First-principles data

Within RPBE on r²SCAN geometries, one impact of a neutral 25 eV Ar atom on bare (-111)-oriented monoclinic HfO2 surface (incident along the normal, aimed at a point 0.1 Å from the middle of the widest gap between the top atoms, on a line that passes 0.30 Å from O 2.0 Å below the top and 1.78 Å from Hf 1.5 Å below the top, slab at 0 K, at the moment of the greatest force on the projectile) (remark: not checked against measurements; one trajectory, not a mean) is found to have a PE vs. resting slab + distant projectile of 14.83 eV.